First-principles data

Compound; Case; Method; Remark; Polarization reversal barrier [meV per formula unit]
wurtzite-type AlN containing Zr at 18.8% of cation sites and charge-balancing cation vacancies at 6.25% of cation sites; 0 GPa, one Al36Zr9N48 quasirandom supercell, lowest of the unconstrained ferroelectric switching paths found, 48 formula units; DFT-LDA; not checked against measurements; 60.2